monoclinic IGZO in P2/m, #10, Vac_In-Si_Ga, Ga/Zn row ordering, q = -2, point group C1
functional: DFT (r2SCAN)
mean distance from Si to 4 O neighbours (for the defect's Si): 1.653 Å
net spin moment: 0 μB

amorphous SiO2 with an OH coverage of 4.1 nm⁻², etch step (*O)2SiF2 + H2O(g) → (*O)SiF2(OH) + *OH (H2O breaking the Si-O back bond; once the site has reacted with 1 HF), initial first coordination shell of one Si: F at 1.57, 1.58 Å and O at 1.59, 1.61 Å, in-plane cell area 1.45 nm²
functional: transition-state theory on HSE06-D3(BJ)//r2SCAN+rVV10
remark: r2SCAN+rVV10 missed its lab check on barriers; one patch of a glass that a learned potential made; one site of one small amorphous model; the surface is metastable, as it has a lower form
log10 of the rate of crossing the barrier in s⁻¹ (from the gas at 1 Torr, per free site, 250 °C): -3.8
log10 of the rate of crossing the barrier in s⁻¹ (from the gas at 1 Torr, per free site, 600 °C): -1.5
log10 of the rate constant of crossing the barrier in s⁻¹ (from the adsorbed state, 25 °C): -8.2
log10 of the rate constant of crossing the barrier in s⁻¹ (from the adsorbed state, 250 °C): 0.5
log10 of the rate constant of crossing the barrier in s⁻¹ (from the adsorbed state, 600 °C): 5.1